Calculated properties

With rev-vdW-DF2, we obtain for the formation of Pt(CH2CHCH2)* and CH3CHCH2* from Pt(CH2CHCH2)2* and H* on the Si-terminated (011) facet of PtSi (unit cell with b < a < c) (remark: the saddle is only one stage's, and another may be higher; DFT didn't follow the whole path) a Pt-C distance in the transition state (breaking bond) of 2.31 Å, a C-H distance in the transition state (forming bond) of 1.50 Å, a magnitude of the transition state's imaginary frequency (rigid slab) of 1314 cm-1, a net Bader charge on the adsorbate in the transition state of -1.70 e and a zero-point correction to the forward barrier of -0.11 eV.